First-principles data

[DFT (LDA)] SrSi (strontium monosilicide), thin film exposing the (100) face, around 9 Å in thickness: mean density of states in a window of roughly ±0.2 eV centred on EF = 0.670 states/eV per atom
[PW91] CNTi2 (R-3m), (10-10) facet, slab thickness = 5.2 Å: work function Φ = 3.62 eV